First-principles data

- Mg2InY3Zn3 [Amm2]: GGA-PBEsol heat of formation -0.4 eV per atom